Formula & Symmetry & Case & Theory & Result \\
\hline
titanium disilicide (TiSi$_{2}$) & Fddd & migration of the B interstitial, highest saddle point for 3D diffusion, B coordinated by 4 Si and 1 Ti, host Si displaced from lattice sites & r²SCAN & vibrational energy ħω of B in the fixed host (lower of two modes across the path) 61 meV; vibrational energy ħω of B in the fixed host (higher of two modes across the path) 94 meV \\
aluminum (Al) & Fm$\bar{3}$m & B–vacancy complex, B coordinated by 5 Al & r²SCAN & vibrational energy ħω of B in the fixed host (lowest of three modes) 36 meV; vibrational energy ħω of B in the fixed host (middle of three modes) 75 meV; vibrational energy ħω of B in the fixed host (highest of three modes) 75 meV \\
Ni3Si & Pm-3m & B trapped at a vacancy of Ni, B next to 8 Ni and 4 Si & r²SCAN & vibrational energy ħω of B in the fixed host (lowest of three modes) 31 meV; vibrational energy ħω of B in the fixed host (middle of three modes) 31 meV; vibrational energy ħω of B in the fixed host (highest of three modes) 35 meV \\
ruthenium monosilicide (RuSi) & Pm$\bar{3}$m & migration of the B interstitial, highest saddle point along the three-dimensional migration path, B adjacent to 3 Si and 2 Ru & r²SCAN & vibrational energy ħω of B in the fixed host (lower of two modes across the path) 88 meV; vibrational energy ħω of B in the fixed host (higher of two modes across the path) 106 meV \\
Al3Sc & Pm-3m & B trapped at a vacancy of Sc, B next to 4 Al and 1 Sc & r²SCAN & vibrational energy ħω of B in the fixed host (lowest of three modes) 34 meV; vibrational energy ħω of B in the fixed host (middle of three modes) 78 meV; vibrational energy ħω of B in the fixed host (highest of three modes) 78 meV \\